Computed values

Within transition-state theory on optB88-vdW//r2SCAN+rVV10, tricarbonyl(trimethylenemethane)ruthenium adsorbed on a full inhibitor layer of acetylacetone (enol) (bound by Hacac → C5H7O2* + ½ H2; 3.3 per nm²) on bare Mo(110) (1.54 nm² cell) (remark: not checked against measurements; with estimated vibrations) is found to have a log10 of the molecular desorption rate constant in s⁻¹ at 150 °C of 11.1 and a log10 of the molecular desorption rate constant in s⁻¹ at 250 °C of 12.3.
SnCl(NH2)⁺ formation from gas-phase SnCl2(NH2) (e⁻ + SnCl2(NH2) → SnCl(NH2)⁺ + Cl + 2e⁻) was studied in r2SCAN-D4//ωB97X-D3(BJ) (remark: not checked against measurements), where its thermochemical threshold at 0 K equals 11.07 eV.
Within rev-vdW-DF2//r2SCAN+rVV10, the reaction HfCp(NMe2)3 → C11H22HfN3* + H* (by C-H scission; HfCp(NMe2)3 = (cyclopentadienyl)tris(dimethylamido)hafnium) at a full inhibitor layer of ethanethiol (bound by EtSH → C2H5S* + ½ H2; 6.3 per nm²) on clean (0001) surface of ruthenium (1.57 nm² cell) (remark: not checked against measurements; a product has no bond to the surface, and might desorb) is found to have an adsorbed-product state energy with respect to the isolated reactants of 0.83 eV.
W(CO)6 adsorbed on a full inhibitor layer of butanethiol (bound by BuSH → C4H9S* + ½ H2; 5.6 per nm²) on pristine TiN(100) (1.78 nm² cell) was studied in r2SCAN+rVV10 (remark: its electronic state is in doubt; the reference layer relaxed to a lower form), where its minimum interatomic distance between O of the adsorbed molecule and H of the inhibitor layer equals 2.53 angstrom, its vertical distance of the precursor's W above the undisturbed layer's highest heavy atom equals 4.1 angstrom and its net Bader charge of the adsorbed molecule equals -0.02 e.
Within r2SCAN + T-matrix and Boltzmann transport, Au on Al's site in α-Al2O3 in R-3c (charge +2, no free-carrier scattering, 1e20 defects/cm³) (remark: this method missed its lab check on dopants that give free carriers) is found to have an average defect scattering rate of 2 THz phonons from mass contrast alone of 5.2 ns⁻¹, an average defect scattering rate of 3 THz phonons from mass contrast alone of 96 ns⁻¹, an average defect scattering rate of 4 THz phonons from mass contrast alone of 560 ns⁻¹, an average defect scattering rate of 6 THz phonons from mass contrast alone of 82 ns⁻¹, an average defect scattering rate of 8 THz phonons from mass contrast alone of 69 ns⁻¹ and an average defect scattering rate of 12 THz phonons from mass contrast alone of 43 ns⁻¹.
Within CCSD(T)//PBE0-D3(BJ), the gas-phase reaction AlH3(NEtMe2) + NH3 → AlH2(NH2)(NEtMe2) + H2 (remark: not checked against measurements; the barrier from the reactants' complex may be much higher) is found to have an enthalpy of activation at 298 K (one step, relative to separated reactants) of 78.2 kJ mol⁻¹.
Within ωB97M(2)//PBE0-D3(BJ), gaseous Fe(thd)2 (thd: 2,2,6,6-tetramethyl-3,5-heptanedionato) is found to have an E(S=1) − E(S=2) of 31.0 kJ mol⁻¹.
Within rev-vdW-DF2//r2SCAN+rVV10, the reaction GeH4(g) + Cl* → GeH3* + HCl(g) (exchange with a surface group; the two bonds swap partners) at a surface Si atom that is rebonded to a step on Cl-terminated Si(001)-(2×1) with rebonded SB steps (4.73 nm² cell) (remark: not checked against measurements) is found to have a binding energy before reaction (negative if bound) of -0.22 eV, an E_rxn (separated products vs. separated reactants) of 0.44 eV, a pre-desorption reaction energy, from separated reactants to adsorbed products of 0.43 eV and a desorption energy of the gaseous product of 0.01 eV.
Within B2GP-PLYP-D3(BJ)//ωB97X-D3(BJ), gaseous Zn(OiPr) (name: isopropoxozinc) (remark: not checked against measurements) is found to have a VIE of 8.16 eV, a vertical electron affinity EA_v of 1.39 eV, an EA_adiab of 1.66 eV and a VDE of the anion of 1.93 eV.
Within optB88-vdW//rev-vdW-DF2, the reaction SiH2N(CH3)2* → N(CH3)2* + SiH2* on Si-terminated hexagonal MoSi2(10-11) (remark: the same calculation in rev-vdW-DF2 missed its lab check; the surface itself rearranges; further bonds break past the saddle) is found to have an intrinsic activation energy of the surface step, from the adsorbed reactant of 0.36 eV.
Within ωB97X-D3(BJ), gaseous MoOCl(OtBu) (name: (tert-butoxo)chlorooxomolybdenum) is found to have a minimum Mo–O distance between central atom and ligand of 1.656 angstrom, a largest Mo–O separation between centre and ligand of 1.863 angstrom, an internuclear separation R(Mo–Cl) of 2.292 angstrom, a smallest Cl–Mo–O valence angle of 115 degrees, a ∠(Cl–Mo–O)_max of 117 degrees and an O–Mo–O interatomic angle of 127 degrees.
A Zn atom (bonded to 4 O; 2.35 Å from the defect) at interstitial H (charge -1; as a hydroxyl; nearest metals Zn at 2.3 Å, Zn at 2.3 Å, Zn at 2.4 Å, Zn at 2.5 Å and Zn at 2.7 Å) in non-crystalline In-Zn oxide of metal composition In:Zn = 1:3 was studied in r2SCAN meta-GGA (remark: such values missed their lab check; a learned potential made the glass; it may ionize in a larger cell; metals trap two of the electrons, and in HSE06 such forms are almost never as stable as charge +1; includes a lasting rearrangement of the glass; the sign means little, as η is near 1), where its C_Q(⁶⁷Zn) equals -15.9 MHz and its quadrupole asymmetry parameter η equals 0.93.